Simulation summary

1. Zr4In3 [P6/mmm]: r²SCAN interband contribution to ε_2 at 3 eV 13, interband contribution to ε_2 at 5 eV 13
2. Sr2Ir2CuSi3 [Amm2], Mössbauer hyperfine parameters of 193Ir: r²SCAN average isomer shift relative to Ir metal -0.10 mm/s
3. Co6OF11 [C2]: r²SCAN+U μ_O 0.34 Bohr magnetons
4. YbIrSn [P-62m]: r²SCAN E_form -0.8 eV per atom
5. BaCaSn [P4/nmm]: r²SCAN number of 5p electrons per barium atom in filled states 6.0, centre of gravity of the occupied Ba 5p states with respect to the top of the valence band -14.06 eV, number of 5s electrons per tin atom in filled states 1.7, centre of gravity of the occupied Sn 5s states with respect to the top of the valence band -6.30 eV, number of 5p electrons per tin atom in filled states 4.5, centre of gravity of the occupied Sn 5p states with respect to the top of the valence band -0.84 eV
6. Nb4GeC2As [P-6m2]: r²SCAN EFG tensor eigenvalue V_zz for Ge -11.9 ×10²¹ V/m², EFG asymmetry (Ge) 0.00, magnitude of C_Q(Ge) 56.6 MHz, highest nuclear quadrupole resonance frequency of germanium 9.44 MHz, EFG tensor eigenvalue V_zz for C 0.15 ×10²¹ V/m², EFG asymmetry (C) 0.00
7. GdTe [Fm-3m]: r²SCAN+rVV10 (remark: metallic, and in good metals electrons carry most of the heat) electronic thermal conductivity at 300 K from the Wiedemann–Franz law (PBEsol) 24 W/m-K, ratio of bulk to shear moduli (K/G) 2.59, v_l 3.52 km/s, transverse speed of sound 1.78 km/s, mean acoustic wave velocity 1.99 km/s, Debye temperature 192 K, lower limit of lattice thermal conductivity 0.41 W/m-K
8. Ba5B4TeO14 [P4/mnc]: r²SCAN first-neighbor distance r(B–O) 1.35 Å, first-neighbor distance r(Te–O) 1.89 Å, first-neighbor distance r(Ba–O) 2.63 Å
9. TiW2Ir9 [P4/mmm]: r²SCAN interband contribution to ε_2 at 3 eV 37, interband contribution to ε_2 at 5 eV 13
10. SrLa2In2 [P4/mbm]: r²SCAN average Bader volume of Sr 27.0 Å3, average Bader volume of La 30.9 Å3, average Bader volume of In 43.8 Å3
11. C13H17FO3S [P21]: r²SCAN+rVV10 electron effective mass along b 1.8 m0, electron effective mass m_e* along the a direction 46 m0
12. CsHg5Br11 [C2/m]: r²SCAN+rVV10 average Bader volume of Cs 36.9 Å3, average Bader volume of Hg 23.9 Å3, average Bader volume of Br 35.3 Å3
13. MgSb2Te4 [R-3m]: r²SCAN shifted to the HSE06 gap + spin-orbit coupling n_⊥c (λ = 589 nm) 5.22, refractive index along the c axis at 589 nm 5.61
14. SrSnS2 [Pmc21]: r²SCAN+rVV10 shifted to the HSE06 gap n_∞ 3.01, ε_∞ 9.09, index of refraction n for 589 nm light 3.41, optical birefringence (λ → ∞) 0.523, refractive-index anisotropy at 589 nm 0.867, photon energy hν at the 1 per micron onset of direct absorption 0.99 eV
15. Y2NiIrB2N2 [P-4m2]: r²SCAN elastic modulus c11 310 GPa, elastic modulus c12 155 GPa, elastic modulus c13 139 GPa, elastic modulus c33 410 GPa, elastic modulus c44 112 GPa, elastic modulus c66 155 GPa
16. KAgCr2O7 [Pnma]: r²SCAN E_form -1.7 eV per atom